First-principles data

When ⅔ CH3 + ⅓ CN on Ge(111) at +1% strain is calculated with GGA-PBEsol, the grafting energy E_graft is 0.241 eV per site.

When YNiSi in #62 is calculated with r²SCAN, the calculated E_g is 0.00 eV.

We ran VASP (PBE-D3) on AlAsO4 with the CAN topology at 395 K and 8 bar (pure SF6 gas) and found that its guest diffusion barrier is 1.22 RT.

We ran r²SCAN+rVV10 on Na2HfCl6 in #12 and found that its volume is 25.1 Å³ per atom.

We ran optB86b-vdW on the (0001) surface of rhombohedral BiI3 in R-3 and found that its γ_surf is 0.12 J/m².

When GaAs, doped with 10^16.4 cm⁻³ Ge, grown at 900 °C with anion share 0 and 10^−3.5 bar of hydrogen, annealed at 350 °C is calculated with our DFT code (r²SCAN) (remark: an upper limit), the compensating charge density (log10 of the value in cm⁻³) is 12.

When Nd2BeTiO6 in #148 is calculated with r²SCAN, the E_form is -3.37 eV/atom.

We ran DD-RSH-CAM with spin-orbit coupling on ZnSe in #164 and found that its calculated difference between the lowest direct and fundamental band gaps (E_dir − E_g) in DD-RSH-CAM is 0.00 eV.

When the (001) ScCuGe2 surface in #129 is calculated with r²SCAN, the adsorption energy of the undissociated NH3 molecule with the r²SCAN meta-GGA is -1.02 eV.

We ran rev-vdW-DF2 on ThTe3 in #63 and found that its E_form is -0.95 eV/atom.

We ran r²SCAN on chalcopyrite CaGeN2 and found that its volume is 13.1 Å³ per atom.

When PaUAs4 in #11 is calculated with r²SCAN, the mass density is 9.68 g/cm^3, the formation energy ΔE_cp relative to the most competing phases is -10 meV per atom, the cohesive energy (E_coh) is 4.87 eV/atom and the DOS at the Fermi level is 0.46 per eV per atom.

We ran r²SCAN+rVV10 on the (0001) KLaPt4 surface in #166 and found that its γ_surf is 0.96 J/m².

We ran r²SCAN on CaCoGe in #62 and found that its maximum magnetic moment on an individual atom is 1.67 μB, its magnetization is 0.00 T, its magnitude of the spin polarisation P at the Fermi energy is 0.0 % and its ferromagnetic stabilization energy relative to the lowest competing magnetic order is -82.6 meV per magnetic atom.

We ran VASP (LDA) on 45 nm thick Si layer doped with 5×10²⁰ cm⁻³ As on a substrate with 6×10¹⁷ cm⁻³ In after annealing for 0.0012 s at 1250 °C with the interstitial concentration multiplied by 5 and found that its R_sheet is 120 Ω/sq and its surface concentration of electrically active dopant is 27.9 10¹⁹ cm⁻³.

When Ca3Cu4Ge4 in #71 is calculated with GGA-PBEsol, the mass density is 5.71 g/cm^3 and the DOS at the Fermi level is 0.46 per eV per atom.

We ran r²SCAN on Th7Rh3 in #186 and found that its calculated E_g is 0.00 eV. As measured, it has a band gap of 0 eV (D10_2, a metal, no gap).

We ran RPBE with the computational hydrogen electrode on Rh/Ir/Ru(0001) at +2% strain and found that its oxygen reduction reaction (ORR) overpotential is 1.22 V and its overpotential for the hydrogen evolution reaction is 0.33 V.

When ScGa5(BO3)6 in #147 is calculated with r²SCAN, the E_form is -2.50 eV/atom.

We ran HSE06 defect energies in mass action on 4H-SiC with aluminum doping of 10^17.2 cm⁻³ for a growth temperature of 1200 °C and an anion share of 1 (remark: an upper limit) and found that its compensating charge density (log10 of the value in cm⁻³) is 12.

We ran r²SCAN on LaRh6GaGe3 in #38 and found that its volume is 15.8 Å³ per atom.

When the (11-20) surface of LiBaRh in P63/mmc is calculated with GGA-PBE, the WF is 2.36 eV.

When CuI containing 10^15 Se atoms/cm³, grown at 250 °C and anion richness 0.85 (0 = anion-poor, 1 = anion-rich) is calculated with HSE (33% exact exchange) defect energies in mass action (remark: an upper limit), the compensating charge density (log10 of the value in cm⁻³) is 12.

When Rh3SnSi2 in #63 is calculated with r²SCAN, the E_form is -0.66 eV/atom.